Computed values

We ran DFT-HSE06 on an osmium substitutional on hafnium in monoclinic HfO<sub>2</sub> (spin magnetic moments of 0 and 1 μB in charge states -2 and -3, respectively) (remark: a lower electronic state was found; one charge is never the lowest (negative U); one vibration describes it poorly; such barriers missed their lab check, and real ones can be far lower) and found that its classical barrier to electron trapping by the defect in charge state -2, from configuration-coordinate curves is 1.66 eV.

When an O vacancy in a stack of amorphous HfO2 and amorphous SiO2 between TiN(001) electrodes with 1.7 more O per nm² (9.0 Å from the electrode's outer plane at interface 2 (with the amorphous SiO2) and 1.8 Å from the boundary between the oxides, in the amorphous SiO2, at a site bonded to 2 Si, 8.6×10¹³ per cm²) is calculated with DFT-HSE06 (remark: one site in one model; only metastable here; not checked against measurements), the formation energy with E<sub>F</sub> at the electrode Fermi level, relative to O<sub>2</sub> molecules is 5.64 eV, the E<sub>scav</sub>(O), this site → interstitial in the electrode interior (negative = exothermic) is 7.28 eV, the O scavenging energy, site to pre-existing electrode N vacancy (negative if favorable) is 1.66 eV and the O transfer energy from this site to the nearer interface (negative = favourable) is 3.24 eV.

We ran rev-vdW-DF2 on SiCl<sub>3</sub>CH<sub>2</sub>CHCH<sub>2</sub>(ads) → SiCl<sub>2</sub>CH<sub>2</sub>CHCH<sub>2</sub>(ads) + Cl(ads) on CoSi(100) with mixed Co/Si termination (remark: this method missed its lab check; an adsorbed state has a lower form, perhaps behind a barrier; DFT didn't follow the whole path) and found that its forward activation barrier from the adsorbed reactant is 0.24 eV.

When a Ga atom (bonded to 4 O; 3.58 Å from the defect) at interstitial H (charge -1; as H on metal; nearest metals Zn at 1.7 Å, In at 1.9 Å, Zn at 2.9 Å, In at 2.9 Å and In at 3.4 Å) in a-InGaZnO<sub>4</sub> at a low density of 5.53 g/cm³ is calculated with LAK on r²SCAN geometries (remark: such values missed their lab check; a learned potential made the glass; usually not the lowest form at this charge), the ⁷¹Ga quadrupolar coupling constant C_Q is 4.9 MHz.

We ran ωB97X-D3(BJ) on gaseous Mo(CO)2(NH3) (name: amminedicarbonylmolybdenum) (remark: a ground state's spin is unsure) and found that its charge on the Mo atom from Hirshfeld population analysis (HPA) is 0.39 e, its net charge on each carbonyl ligand from Hirshfeld population analysis is -0.32 e and its Hirshfeld charge of the ammine ligand is 0.25 e.

When gaseous IrCp(CO)(PH3) (name: carbonyl(cyclopentadienyl)(phosphine)iridium) is calculated with PBE0-D3(BJ)//ωB97X-D3(BJ) (remark: not checked against measurements), the IP_vert is 6.91 eV and the adiabatic ionisation potential (AIP) is 6.66 eV.

When the band of the wag of SiH2 bonded to Cl and Si (one mode per cell) at the reacting site after the step SiH2Cl2(g) → SiH2Cl* + Cl* (at two bonded surface atoms (bare Si and bare Si)) on otherwise H-covered Si(110) (1.3 nm² cell) is calculated with r²SCAN+rVV10 (remark: not checked against measurements; this method's intensities are noisy on Si and Ge, and weak ones by twofold or more; the product may have lower forms), the surface-normal component of the infrared intensity per cell is 94 km/mol.

When N on O's site in amorphous In-Ga oxide (In:Ga = 3:1) (at an O site originally bonded to Ga at 2.01 Å, In at 2.07 Å, In at 2.08 Å, In at 2.28 Å) is calculated with HSE06 (relaxed in HSE06) (remark: a learned potential made the glass; not checked against measurements, and a related check on crystals missed; the RPA puts such levels lower in energy; one site in one model), the transition level ε(+/-) measured down from the CBM is 0.60 eV.